Computed values

hexagonal gallium nitride, zinc-vacancy pair (Zn$_{\mathrm{Ga}}$–V$_{\mathrm{N}}$), charge +1, spin 1/2, about Cs symmetry, nucleus: Ga with 4 N at 1.93 to 1.99 Å, 6.24 Å from the atom with the most spin / r²SCAN on HSE06 geometries (remark: this charge is never the stable one) / ⁶⁹Ga quadrupolar coupling constant C$_Q$ 12.9 MHz / N↑ − N↓ in the atom's Voronoi cell 0.003 electrons